DFT results

r2SCAN ΔSCF on r2SCAN+rVV10 geometries run on bare Rh(111) slab, surface Rh atom (bonded to 9 Rh, and to S of the adsorbate; level with the adsorbate-free surface's top heavy atom) beside reacted SF6 (split into F3S (on Rh) and 3 × F (on Rh)), adsorbed at a surface density of 1.01 × 10¹⁴ per cm² (remark: its lab check passed, but had no case like this; other products may be lower) finished: Rh 3d5/2 core-level binding energy relative to EF (calibrated against one experimental peak) = 306.71 eV, ΔEB(Rh 3d5/2) relative to the substrate line = -0.51 eV, initial-state term of ΔEB(Rh 3d5/2) relative to the substrate line = -0.59 eV, ΔBE_final(Rh 3d5/2) vs. substrate peak = 0.08 eV